First-principles data

Within r2SCAN+rVV10, the etch step H(g) → H (on its neighbour Si), with the surface's Si-Si parted (the first reaction of H• near the Si-Si back bond of (*Ge)(*GeCl)(*Si)SiCl) on 2×1-reconstructed Si0.5Ge0.5(100) surface, one Cl per dimer atom (1.22 nm^2 surface supercell) (remark: one random arrangement of the alloy; the saddle may be that of another motion) is found to have a ZPE correction to Ea (from the adsorbed state) of 0.01 eV and a zero-point energy correction to the transition-state energy, relative to the separated reactants of 0.04 eV.
The etch step (*O)3SiCl + HCl(g) + H2O(g) → (*O)2SiCl2 + *OH + H2O(g) (HCl breaking the Si-O back bond, with H2O as the proton's relay) on α-cristobalite SiO2(101) with 4.9 Cl per nm² (1.63 nm² cell) was studied in r2SCAN+rVV10, where its barrier ZPE correction (referenced to the adsorbed initial state) equals 0.09 eV, its ZPE correction to the transition-state energy relative to the separated reactants equals 0.20 eV, its ZPE contribution to E_coads of both molecules before reaction equals 0.12 eV and its ZPE correction to the reaction energy (separated reactants → separated products) equals 0.13 eV.
Within r2SCAN+rVV10, the reaction O-H* + ZrCl4 → O-ZrCl3* + HCl (first ligand exchange) on amorphous InGaZnO4 with 6.9 OH per nm² (1.16 nm² cell) (remark: one patch of a glass that a learned potential made; other bonds change too) is found to have a ZPVE correction to ΔE‡ referenced to the adsorbed reactants of -0.15 eV, a zero-point energy correction to the transition-state energy relative to the separated reactants of -0.12 eV and a ZPE correction to the reaction energy from separated reactants to separated products of -0.11 eV.
The etch step (*N)SiCl3 + HCl(g) → *NH + SiCl4(g) (HCl breaking the last Si-N back bond; once the site has reacted with 2 HCl) on β-Si3N4(0001) with Cl and NH coverages of 6.0 and 6.0 nm⁻² (supercell cross-section 1.50 nm²) was studied in r2SCAN+rVV10 (remark: includes the strain of a crowded layer), where its barrier ZPE correction (referenced to the adsorbed initial state) equals -0.03 eV, its ZPE correction to the transition-state energy relative to the separated reactants equals -0.01 eV, its zero-point energy correction to the adsorption energy prior to reaction equals 0.02 eV and its ZPE correction to the reaction energy (separated reactants → separated products) equals 0.14 eV.
The reaction GaCH3(g) + H* → GaH(CH3)* (insertion in a surface bond) at a surface Si atom on H-covered Si(111) (1.15 nm² cell) was studied in r2SCAN+rVV10, where its zero-point vibrational contribution to the activation energy out of the adsorbed precursor state equals -0.02 eV, its zero-point energy correction to the transition-state energy relative to the separated reactants equals 0.03 eV, its ZPE correction to the adsorption energy of the unreacted adsorbed state equals 0.05 eV and its zero-point correction to ΔE_rxn, from the separated reactants to the product equals 0.05 eV.
Within r2SCAN+rVV10, the ligand transfer F* + BCl3 → Cl* + BFCl2, which hands Cl to the added Al atom (originally bonded to 5 F; already with 2 Cl in place of as many F) on alpha-AlF3 (01-12) slab with one surplus AlF3 formula unit on the surface (1.92 nm^2 surface supercell) (remark: other bonds change too) is found to have a ZPE correction to Ea (from the adsorbed state) of -0.02 eV and a zero-point energy correction to the transition-state energy, relative to the separated reactants of 0.01 eV.
Within r2SCAN+rVV10, the etch step *Al + *OH + HBr(g) → *Al-Br + H2O(g) (HBr turning OH into H2O) on α-Al2O3(0001) hydroxylated to 5.1 terminal OH and 5.1 bridging OH per nm² (supercell cross-section 1.37 nm²) (remark: other bonds change too; the saddle covers only a later part of the step) is found to have a zero-point correction to the activation barrier (from the start of the path) of 0.02 eV and a ZPE correction to the transition-state energy relative to the separated reactants of 0.17 eV.
Within r2SCAN+rVV10, the reaction SiH2(g) + Cl* → SiH2Cl* (insertion in a surface bond) at a surface Ge atom on Cl-covered Ge(001)-2×1 (2.56 nm² cell) (remark: other bonds change too) is found to have a ZPE correction to the activation barrier, measured from the start of the path of -0.02 eV.
The reaction GaCH3(g) + H* → GaH(CH3)* (insertion in a surface bond) at a surface N atom on hydrogen-covered AlN(000-1) (H on 3 of every 4 surface atoms, 1.00 nm² slab cell) was studied in r2SCAN+rVV10, where its zero-point vibrational contribution to the activation energy out of the adsorbed precursor state equals -0.15 eV, its zero-point energy correction to the transition-state energy relative to the separated reactants equals -0.10 eV, its ZPE correction to the adsorption energy of the unreacted adsorbed state equals 0.06 eV and its zero-point correction to ΔE_rxn, from the separated reactants to the product equals -0.01 eV.
The reaction O-H* + TiCp(NMe2)3 → O-Ti(NMe2)3* + CpH (first ligand exchange) on hydroxylated (001) surface of anatase TiO2, bearing 4.7 terminal OH groups per square nanometre (periodic surface cell, 1.28 nm²) was studied in r2SCAN+rVV10 (remark: charge probably enters the slab's conduction band, so it's sensitive to the k-mesh and method), where its zero-point vibrational contribution to the activation energy out of the adsorbed precursor state equals -0.15 eV and its ZPE correction to the adsorption energy of the unreacted adsorbed state equals 0.01 eV.